At the HISS level, the Si vacancy in Si2N2O (disilicon dinitride oxide) (Cmc2_1) (net magnetization 1 μB (q = -3), 0 μB (q = -4)) (remark: an unsure charge correction) shows a mass-weighted displacement ΔQ between the charge states (-3/-4) of 1.60 amu^½ Å and a largest displacement of an atom between the charge states (-3/-4) of 0.20 Å.